1. BaCrO₇Si₂ (No. 63): DFT (r2SCAN) largest on-site spin moment 2.050 Bohr magnetons
2. BaMn₄O₈Sr (No. 71): PBE+U largest on-site spin moment 3.740 Bohr magnetons
3. 1T-vanadium(II) chloride: DFT (r2SCAN) (remark: not the ground state) largest on-site spin moment 2.563 Bohr magnetons
4. CuFeZr2O6 (R3): r2SCAN+rVV10 largest on-site spin moment 4.067 Bohr magnetons
5. Co₂KO₄Rb₂ (No. 43): DFT (r2SCAN) largest on-site spin moment 2.790 Bohr magnetons
6. NiO₂Zn (No. 12): DFT (LDA) (remark: not the ground state) largest on-site spin moment 1.499 Bohr magnetons
7. Cr₃Li₂NiO₈ (No. 166): PBE+U largest on-site spin moment 2.240 Bohr magnetons
8. MnO₃Zn₂ (No. 71): DFT (r2SCAN) largest on-site spin moment 4.500 Bohr magnetons